Task: estimate the PET-OMat-S (machine-learned potential) result for Ti4Fe8Sn3C [Pm-3m] (remark: doubtful: the cell and its end members may not have kept one structure).
Answer: energy of mixing ΔE_mix (reference states: TiFe2Sn and TiFe2C, both in space group Fm-3m) 73.11 meV per atom